When a neutral C vacancy (site 2 of 5) in SnSi4C5 in R3m (30-atom cell) is calculated with PBE, the calculated widest gap near the Fermi level is 0.237 eV and the calculated gap between filled and empty levels is 0.000 eV. When monoclinic GeSi₂N₄ in Pm, no. 6 is calculated with PBEsol, the calculated widest gap near the Fermi level is 3.680 eV and the calculated gap between filled and empty levels is 3.680 eV. In experiments on undoped S (Fddd), the band gap is 2.5 eV. When an As_{S} center in trigonal S (elemental sulfur) in P3₂21, no. 154 (1 in 27) is calculated with PBEsol, the calculated widest gap near the Fermi level is 0.871 eV and the calculated gap between filled and empty levels is 0.703 eV. Experiment gives undoped ZrNiSn (half-Heusler, F-43m) a band gap of 0.66 eV (single crystal, ARPES). We ran PBEsol on Cu substituting for Ni in half-Heusler ZrNiSn in F-43m (12.5% Cu) and found that its calculated widest gap near the Fermi level is 0.448 eV and its calculated gap between filled and empty levels is 0.000 eV. We ran PBEsol on a Cl_{Se} center in a sheet of WMoS₂Se₂ (under +2.25% of biaxial strain in its plane, 8.33% Cl) and found that its calculated widest gap near the Fermi level is 1.192 eV and its calculated gap between filled and empty levels is 0.000 eV. When rhombohedral Zn₂SnGeO₆ in R3, no. 146 is calculated with LDA, the calculated widest gap near the Fermi level is 1.992 eV and the calculated gap between filled and empty levels is 1.992 eV. When Bi substituting for Zn in LiNbO3-type ZnGeO3 in R3c (25% Bi) is calculated with mBJ, the calculated widest gap near the Fermi level is 2.318 eV and the calculated gap between filled and empty levels is 0.000 eV. When a Ti_{Lu} center (site 1 of 2) in hexagonal LuGaO₃ in P6₃cm, no. 185 (1 in 6) is calculated with r2SCAN, the calculated widest gap near the Fermi level is 3.381 eV and the calculated gap between filled and empty levels is 0.000 eV. When a neutral Ge-on-Zr antisite (8-fold site) in Zr3GeO8 in I-42m (24-atom cell) is calculated with PBE0@PBE, the calculated widest gap near the Fermi level is 3.923 eV and the calculated gap between filled and empty levels is 3.923 eV. When a neutral Al_{As} center in tetragonal Al₅P₄As in I4̄, no. 82 (40-atom cell) is calculated with HSE06@PBE (remark: doubtful), the calculated widest gap near the Fermi level is 0.684 eV. We ran HSE06@PBE on a neutral Va_{Te} center (site 3 of 6) in trigonal CdZnTe₂ in P3m1, no. 156 (36-atom cell) and found that its calculated widest gap near the Fermi level is 1.456 eV and its calculated gap between filled and empty levels is 1.456 eV. We ran HSE03 on a neutral O vacancy (site 6 of 8) in HfTi3O8 in Pm (24-atom cell) and found that its calculated widest gap near the Fermi level is 3.039 eV and its calculated gap between filled and empty levels is 1.009 eV. When undoped Si3N4 (amorphous) is measured, the band gap is 5.0 eV (298 K). We ran LDA on an O_{N} center (site 2 of 2) in β-trisilicon tetranitride (1 in 16) and found that its calculated widest gap near the Fermi level is 3.712 eV and its calculated gap between filled and empty levels is 0.000 eV. We ran PBE0@PBE on a sheet of In₂SeS and found that its calculated widest gap near the Fermi level is 3.294 eV and its calculated gap between filled and empty levels is 3.294 eV. When a neutral Al interstitial in Sc2GaAlO6 in R3 (40-atom cell) is calculated with PBE0 (remark: doubtful: a missing or small moment may come from starting with too little spin, or none), the calculated widest gap near the Fermi level is 3.303 eV, the calculated gap between filled and empty levels is 0.000 eV, the net spin moment of the cell is 0.000 μB and the largest spin moment on one atom is 0.000 μB. We ran PBE0 on a Mn_{Zn} center (site 2 of 4) in trigonal MgCdZn₄O₆ in P3m1, no. 156 (25% Mn) (remark: doubtful: the step to a band edge, which was taken from another method's bands, may not hold here) and found that its calculated widest gap near the Fermi level is 0.788 eV and its calculated gap between filled and empty levels is 0.788 eV.